GGA-PBEsol predicts that 4H-BaCeO₃ (stress-free) (remark: not checked against measurements; the 4H hexagonal cell's phonons weren't tested) has an energy relative to the perovskite phase of 570.0 meV per formula unit. r2SCAN+rVV10 predicts that the ilmenite phase of SmAlO₃ (stress-free) (remark: not checked against measurements; the ilmenite-type cell's phonons weren't tested) has an energy relative to the perovskite phase of 1344.2 meV per formula unit. GGA-PBEsol gives ilmenite-type KNbO3 (stress-free) (remark: not checked against measurements; the ilmenite-type cell's phonons weren't tested) an energy relative to the perovskite phase of 116.7 meV per formula unit. DFT-LDA gives 4H hexagonal PbHfO3 (stress-free) (remark: not checked against measurements; the 4H hexagonal cell's phonons weren't tested) an energy relative to the perovskite phase of 478.2 meV per formula unit. r2SCAN+rVV10 gives 4H hexagonal SrZrO3 (stress-free) (remark: not checked against measurements; the 4H hexagonal cell's phonons weren't tested) an energy relative to the perovskite phase of 706.4 meV per formula unit. GGA-PBEsol predicts that the ilmenite phase of CaGeO₃ (stress-free) (remark: not checked against measurements; the ilmenite-type cell's phonons weren't tested) has an energy relative to the perovskite phase of 27.2 meV per formula unit. GGA-PBEsol predicts that 4H-CaTiO₃ (stress-free) (remark: not checked against measurements; the 4H hexagonal cell's phonons weren't tested) has an energy relative to the perovskite phase of 413.4 meV per formula unit. r2SCAN+rVV10 gives the ilmenite phase of NaNbO₃ (stress-free) (remark: not checked against measurements; the ilmenite-type cell's phonons weren't tested) an energy relative to the perovskite phase of 44.8 meV per formula unit. r2SCAN+rVV10 predicts that the ilmenite phase of SrCeO₃ (stress-free) (remark: not checked against measurements; the ilmenite-type cell's phonons weren't tested) has an energy relative to the perovskite phase of 193.0 meV per formula unit. GGA-PBEsol gives the ilmenite phase of NaTaO₃ (stress-free) (remark: not checked against measurements; the ilmenite-type cell's phonons weren't tested) an energy relative to the perovskite phase of 118.5 meV per formula unit. r2SCAN+rVV10 predicts that 4H-SrGeO₃ (stress-free) (remark: not checked against measurements; the 4H hexagonal cell's phonons weren't tested) has an energy relative to the perovskite phase of 105.2 meV per formula unit. r2SCAN+rVV10 gives the ilmenite phase of CdHfO₃ (stress-free) (remark: not checked against measurements; the ilmenite-type cell's phonons weren't tested) an energy relative to the perovskite phase of 56.4 meV per formula unit. DFT-LDA predicts that 4H-GdAlO₃ (stress-free) (remark: not checked against measurements; the 4H hexagonal cell's phonons weren't tested) has an energy relative to the perovskite phase of 615.1 meV per formula unit.